First-principles data

1. Br₂Cl₄SeTl₂ (I4/mmm), +3% equibiaxial strain in (001), other strain components zero: GGA-PBEsol electron band mass 0.47 m_e